Computed values

* TiNbRu4Al2 (space group R-3m), Ge substituting for Al, 1 in 8: r²SCAN a 4.316 angstrom, cell parameter along the c axis 21.14 angstrom, average bond length at the dopant site (8 nearest neighbors) 2.640 angstrom, ΔV$_{atom}$/V$_{atom}$ -0.011 %